Computed values

CuAu-ordered Al₀.₅Ga₀.₅N in P4̄m2, germanium substituting for nitrogen, 1 in 16; PBE; net spin magnetisation per cell 1 Bohr magnetons; largest local spin magnetic moment μ_spin 0.284 Bohr magnetons